Simulation summary

| formula | space group | system | theory | heat of solution of Se on C's site [eV] | heat of solution of Se on C's site at saturation [eV] | change of volume by one atom of Se on C's site [Å³] |
|---|---|---|---|---|---|---|
| monoclinic TaNb5C4 | C2/m | dilute Se solute | DFT (r2SCAN) | 2.02 | 3.60 | 14.8 |